DD-r²SCAN predicts that Co hopping between interstitial positions in zircon-type HfSiO4 (path: the lowest for long-range travel along one line, charge 0) (remark: a rival form or path lies close; the supercell may bias an open shell's anisotropy; not checked against measurements) has a lowest eigenvalue of the saddle-point elastic dipole tensor relative to the orientation-averaged ground state (positive for lattice expansion) of -3.5 eV, an intermediate principal component of the activation elastic dipole, saddle point minus orientation-averaged ground state (positive if it expands the crystal) of -1.2 eV and a maximum eigenvalue of the elastic dipole difference P_saddle − ⟨P_gs⟩, with ⟨ ⟩ the average over orientations (positive = expansive) of 6.4 eV.

r²SCAN gives Ag hopping between interstitial positions in monoclinic ZrO2 (P21/c, #14) (path: the lowest for long-range travel, charge +2) (remark: a rival form or path lies close; the supercell may bias an open shell's anisotropy; not checked against measurements) a lowest eigenvalue of the saddle-point elastic dipole tensor relative to the orientation-averaged ground state (positive for lattice expansion) of 9.9 eV, an intermediate principal component of the activation elastic dipole, saddle point minus orientation-averaged ground state (positive if it expands the crystal) of 11.3 eV and a maximum eigenvalue of the elastic dipole difference P_saddle − ⟨P_gs⟩, with ⟨ ⟩ the average over orientations (positive = expansive) of 20.5 eV.

HSE06 predicts that Be hopping between interstitial positions in sphalerite (ZnS) (path: the lowest for long-range travel, charge +2) (remark: not checked against measurements) has a lowest eigenvalue of the saddle-point elastic dipole tensor relative to the orientation-averaged ground state (positive for lattice expansion) of -2.3 eV, an intermediate principal component of the activation elastic dipole, saddle point minus orientation-averaged ground state (positive if it expands the crystal) of -0.4 eV and a maximum eigenvalue of the elastic dipole difference P_saddle − ⟨P_gs⟩, with ⟨ ⟩ the average over orientations (positive = expansive) of 3.8 eV.

r²SCAN predicts that Sn hopping between interstitial positions in cubic BAs (F-43m, #216) (path: the lowest for long-range travel, charge 0) (remark: not checked against measurements) has a lowest eigenvalue of the saddle-point elastic dipole tensor relative to the orientation-averaged ground state (positive for lattice expansion) of -10.5 eV, an intermediate principal component of the activation elastic dipole, saddle point minus orientation-averaged ground state (positive if it expands the crystal) of -5.6 eV and a maximum eigenvalue of the elastic dipole difference P_saddle − ⟨P_gs⟩, with ⟨ ⟩ the average over orientations (positive = expansive) of -0.7 eV.

PBEsol gives Vac_{Ta}-mediated In_{Ta} diffusion in bcc Ta (path: the lowest for long-range travel) (remark: a rival form or path lies close; this method missed its lab check) a lowest eigenvalue of the saddle-point elastic dipole tensor relative to the orientation-averaged ground state (positive for lattice expansion) of -4.0 eV, an intermediate principal component of the activation elastic dipole, saddle point minus orientation-averaged ground state (positive if it expands the crystal) of 2.5 eV and a maximum eigenvalue of the elastic dipole difference P_saddle − ⟨P_gs⟩, with ⟨ ⟩ the average over orientations (positive = expansive) of 2.6 eV.

HSE06 gives Ar hopping between interstitial positions in Si2N2O (Cmc21, #36) (path: the lowest for long-range travel along one line, charge 0) (remark: not checked against measurements) a lowest eigenvalue of the saddle-point elastic dipole tensor relative to the orientation-averaged ground state (positive for lattice expansion) of -4.4 eV, an intermediate principal component of the activation elastic dipole, saddle point minus orientation-averaged ground state (positive if it expands the crystal) of 0.7 eV and a maximum eigenvalue of the elastic dipole difference P_saddle − ⟨P_gs⟩, with ⟨ ⟩ the average over orientations (positive = expansive) of 6.3 eV.

r²SCAN predicts that Ru hopping between interstitial positions in wurtzite BeO (path: the lowest for long-range travel within one plane, charge +1) (remark: a rival form or path lies close; the supercell may bias an open shell's anisotropy; not checked against measurements) has a lowest eigenvalue of the saddle-point elastic dipole tensor relative to the orientation-averaged ground state (positive for lattice expansion) of -13.2 eV, an intermediate principal component of the activation elastic dipole, saddle point minus orientation-averaged ground state (positive if it expands the crystal) of 0.2 eV and a maximum eigenvalue of the elastic dipole difference P_saddle − ⟨P_gs⟩, with ⟨ ⟩ the average over orientations (positive = expansive) of 9.7 eV.